Calculated properties

Formula & Symmetry & System & Theory & Remark & Result \\
\hline
MgAl2HfO6 & No. 146 & - & DFT (r2SCAN) & - & lowest zone-centre optic mode frequency (negative when imaginary) 200.4 cm-1 \\
Zn4Pd2GaAl & No. 187 & - & DFT (PBEsol) & - & lowest zone-centre optic mode frequency (negative when imaginary) 53.24 cm-1 \\
KLaBaF6 & No. 174 & in the unit cell of KLaPbF6 & DFT (r2SCAN) & - & lowest zone-centre optic mode frequency (negative when imaginary) 48.15 cm-1 \\
TaV3 & No. 225 & - & PET-MAD-S 1.6 (machine-learned potential) & - & lowest zone-centre optic mode frequency (negative when imaginary) 177.3 cm-1 \\
Y3PdZn2 & No. 123 & - & HISS & - & lowest zone-centre optic mode frequency (negative when imaginary) 72.51 cm-1 \\
epsilon-Hf3N2 & - & under 4.5 GPa & DFT (r2SCAN) & - & lowest zone-centre optic mode frequency (negative when imaginary) 98.41 cm-1 \\
NaLiBe2P2 & P-3m1 & - & DFT (PBEsol) & - & lowest zone-centre optic mode frequency (negative when imaginary) 115.6 cm-1; ε∞ (isotropic average) 8.783; isotropically averaged refractive index n(λ → ∞) 2.964 \\
L12 FePt3 & - & ε_biax = +1.6% in the (001) plane & DFT (PBEsol) & not the ground state & lowest zone-centre optic mode frequency (negative when imaginary) 97.69 cm-1 \\